Computed values

With r2SCAN+U+rVV10, we obtain for monoclinic MnInGaBr4 (space group P21/m) a magnetic moment of 0.0 μB per atom.
Calculations on orthorhombic Ba4FeTaO8 (space group Cmmm) with r2SCAN+U yield a magnetic moment of 0.0 μB per atom.
Calculations on monoclinic VNi2Pt2 (space group C2/m) with r2SCAN yield a magnetic moment of 0.2 μB per atom.
With r2SCAN, we obtain for orthorhombic VRhSi (space group Pnma) a magnetic moment of 0.0 μB per atom.
Calculations on C22H16Cl4CuS18 (space group P-1) with r2SCAN+rVV10 yield a magnetic moment of 0.0 μB per atom.
With r2SCAN, we obtain for orthorhombic LaRu2P (space group Cmcm) a magnetic moment of 0.0 μB per atom.
With r2SCAN, we obtain for rhombohedral Sr3CaIr8 (space group R3m) a magnetic moment of 0.2 μB per atom.
Calculations on antiperovskite Mn3SnN (space group Pm-3m) with r2SCAN yield a magnetic moment of 0.0 μB per atom. In experiments on it, the saturation moment per atom is 0.396 μB (perovskite, ferromagnetic, per Mn atom).
Calculations on rhombohedral Y3MgFe8 (space group R3m) with r2SCAN yield a magnetic moment of 1.4 μB per atom.
With r2SCAN, we obtain for rhombohedral Na3HgF6 (space group R3) a magnetic moment of 0.1 μB per atom.
Calculations on monoclinic Mg2MnSc3S8 (space group C2/m) with r2SCAN yield a magnetic moment of 0.3 μB per atom.
With r2SCAN+rVV10, we obtain for monoclinic Na2UPu2S6 (space group C2/m) a magnetic moment of 1.1 μB per atom.
With r2SCAN, we obtain for orthorhombic EuCd2 (space group Imma) a magnetic moment of 0.0 μB per atom.
With r2SCAN+rVV10, we obtain for MnS2 (space group P63mc) a magnetic moment of 0.0 μB per atom.
With r2SCAN, we obtain for orthorhombic CaRhPd (space group Imma) a magnetic moment of 0.1 μB per atom.
With r2SCAN+U, we obtain for monoclinic Li3V(HPO4)(PO4)(OH) (space group C2/m) a magnetic moment of 0.1 μB per atom.
With r2SCAN, we obtain for orthorhombic Sc3IrO7 (space group C2221) a magnetic moment of 0.0 μB per atom.
With r2SCAN, we obtain for monoclinic CaPd2F8 (space group C2/m) a magnetic moment of 0.0 μB per atom.
With r2SCAN, we obtain for orthorhombic Ba3Cu2O4Cl2 (space group Pmma) a magnetic moment of 0.0 μB per atom.
With r2SCAN, we obtain for monoclinic Li3Tc2O6 (space group C2/m) a magnetic moment of 0.0 μB per atom.
Calculations on Sr2MnSi2O7 melilite with r2SCAN+U yield a magnetic moment of 0.0 μB per atom.
With r2SCAN, we obtain for cubic Mn2Al3 (space group P4132) a magnetic moment of 0.0 μB per atom.
With r2SCAN, we obtain for monoclinic K3Na2CuF9 (space group P21/m) a magnetic moment of 0.0 μB per atom.
With r2SCAN+rVV10, we obtain for rhombohedral In2GaPuBr6 (space group R3) a magnetic moment of 0.5 μB per atom.